In the lab, Al3Ta (phase not stated) shows a work function of 3 eV (1500 K, approximate).
Q: What does rev-vdW-DF2 give for the (001) surface of Al3Ta in I4/mmm (outer planes as cut: AlTa/Al2/AlTa/Al2 at depths of 0.0/2.1/4.3/6.4 Å, axes: 3.8 × 3.8 × 8.6 Å) (remark: not checked against measurements)?
A: The WF is 4.60 eV.

Q: What does r2SCAN+rVV10//rev-vdW-DF2 give for the (101) surface plane of RhSi (rhodium silicide) in Pnma (outer planes as cut: Si/Si/Si/Rh2 at depths of 0.0/1.1/1.6/1.8 Å, axes: 5.6 × 3.1 × 6.4 Å) (remark: not checked against measurements)?
A: The WF is 5.10 eV.

When Ru (hcp, P63/mmc) is measured, the work function is 4.71 eV (298 K).
Q: What does r2SCAN+rVV10 on rescaled PBEsol geometries give for the (303̄1) surface plane of Ru (ruthenium) in P6₃/mmc (unreconstructed, terrace ending in a close pair of planes, vicinal to (10-10), lowest-energy edge termination in PBEsol, whose least coordinated atom is Ru with 8 neighbours) (remark: not checked against measurements)?
A: The WF is 4.90 eV.

Q: What does optB88-vdW//rev-vdW-DF2 give for the (111) surface of PtAl2 in Fm-3m (outer planes as cut: Pt/Al/Al/Pt at depths of 0.0/0.9/2.6/3.4 Å) (remark: not checked against measurements)?
A: The WF is 4.75 eV.

Experimentally, Ag (Fm-3m) has a work function of 4.7 eV (photoelectric).
Task: estimate the LDA on rescaled PBEsol geometries result for the (557) surface plane of Ag (silver) in Fm3̄m (unreconstructed, vicinal to (111)) (remark: not checked against measurements).
Answer: WF 4.79 eV

Task: estimate the r2SCAN+rVV10 result for Mo(110) under 1.5% of biaxial compression.
Answer: WF 4.82 eV

Q: What does GGA-PBEsol give for Rh(111) with a top layer of composition Rh0.75Pb0.25 (remark: the added element's arrangement is assumed)?
A: The WF is 4.43 eV.

Task: estimate the r2SCAN+rVV10//rev-vdW-DF2 result for the (102) surface plane of Rh₂Si in Pnma (outer planes as cut: Rh/Rh/Rh/Rh at depths of 0.0/0.4/0.6/0.7 Å, axes: 5.5 × 3.9 × 7.4 Å) (remark: not checked against measurements).
Answer: WF 4.62 eV

When ZrAl3 (phase not stated) is measured, the work function is 3.31 eV (1400 K, approximate).
Task: estimate the rev-vdW-DF2 result for the (103) surface plane of ZrAl₃ (zirconium trialuminide) in I4/mmm (outer planes as cut: Al/Al/Al/Zr at depths of 0.0/0.4/0.8/1.2 Å, axes: 4.0 × 4.0 × 17.3 Å) (remark: not checked against measurements).
Answer: WF 4.40 eV

When Ni2Si (Pnma) is measured, the work function is 4.9 eV.
Task: estimate the optB88-vdW//rev-vdW-DF2 result for the (011) surface plane of Ni₂Si (dinickel silicide) in Pnma (outer planes as cut: Si2/Si2/Ni2/Ni2 at depths of 0.0/0.9/1.1/1.9 Å, axes: 5.0 × 3.7 × 7.0 Å) (remark: not checked against measurements).
Answer: WF 4.99 eV

Q: What does r²SCAN give for brittle cleavage along a (111) sheet of Ir solutes occupying Al lattice sites in Al (aluminum) in Fm3̄m (3.63 Ir per nm² or 1 per 4 primitive cells of the plane, neutral cell, cut between atomic planes 2.30 Å apart, with Ir on the relaxed surface after cleaving)?
A: The WF (of the face with Ir) is 4.28 eV.

Task: estimate the optB88-vdW//rev-vdW-DF2 result for the (011̄1) surface plane of Ni₂Al₃ in P3̄m1 (outer planes as cut: Al/Ni/Al/Al at depths of 0.0/0.5/0.9/1.9 Å, axes: 4.0 × 4.0 × 4.9 Å) (remark: not checked against measurements).
Answer: WF 4.63 eV

Task: estimate the r²SCAN result for the (010) surface of HfSi2 in Cmcm (C49 structure, axes c < a < b, 21.9 Å slab, with a stepped cut in a cell of 3.64 × 7.31 Å).
Answer: WF (the lower of its 2 distinct values) 4.52 eV and WF (the higher of its 2 distinct values) 4.74 eV

Q: What does GGA-PBEsol give for brittle cleavage along a (0001) sheet of Ag solutes occupying Co lattice sites in Co (cobalt) in P6₃/mmc (4.78 Ag per nm² or 1 per 4 primitive cells of the plane, neutral cell, cut between atomic planes 1.98 Å apart, with Ag on the relaxed surface after cleaving)?
A: The WF (of the face with Ag) is 5.06 eV.

Experiment gives ZrSi2 (Cmcm) a work function of 3.9 eV.
Task: estimate the r2SCAN+rVV10//rev-vdW-DF2 result for the (021) surface plane of ZrSi₂ (zirconium disilicide) in Cmcm (outer planes as cut: Si/Si/Zr/Zr at depths of 0.0/0.4/1.0/1.3 Å, axes: 3.7 × 14.8 × 3.7 Å) (remark: not checked against measurements).
Answer: WF 4.88 eV

Task: estimate the optB88-vdW//rev-vdW-DF2 result for the (101) surface plane of NbAl₃ (niobium trialuminide) in I4/mmm (outer planes as cut: Al/Al/Nb/Al at depths of 0.0/0.9/1.8/2.6 Å, axes: 3.8 × 3.8 × 8.6 Å) (remark: not checked against measurements).
Answer: WF 4.01 eV